{"compound": "TaNb2Si6", "space_group": "I212121, no. 24", "system": "I212121 ordering, 33% unlike pairs", "method": "vdW-DF-cx", "remark": "doubtful: it includes the strain energy of another functional's geometry", "energy per atom referenced to the C222 atomic arrangement [meV atom⁻¹]": 0.044}
{"compound": "Ta2Ni3PdAu2", "space_group": "Ibam, no. 72", "system": "Ibam ordering, 50% unlike pairs", "method": "r2SCAN+rVV10", "remark": "doubtful: it includes the strain energy of another functional's geometry", "energy per atom referenced to the C222 atomic arrangement [meV atom⁻¹]": -6.779}
{"compound": "Lu2Co3NiSi4", "space_group": "I212121, no. 24", "method": "HISS", "remark": "doubtful: it includes the strain energy of another functional's geometry", "energy per atom referenced to the C222 atomic arrangement [meV atom⁻¹]": -0.479}
{"compound": "ordered CaAl1.5Ga2.5", "space_group": "P2, no. 3", "method": "r²SCAN", "remark": "doubtful", "energy per atom referenced to the C222 atomic arrangement [meV atom⁻¹]": 57.40}
{"compound": "ordered MnAl1.5Ga1.5", "space_group": "Cmm2, no. 35", "method": "LDA", "remark": "doubtful: it includes the strain energy of another functional's geometry", "energy per atom referenced to the C222 atomic arrangement [meV atom⁻¹]": 5.238}
{"compound": "Zn3STe2", "space_group": "C222, no. 21", "system": "ordered, space group P2", "method": "Stillinger-Weber (force field)", "remark": "doubtful: it relaxed to a cell whose proportions differ from the given one's by over 8%", "energy per atom referenced to the C222 atomic arrangement [meV atom⁻¹]": -0.001}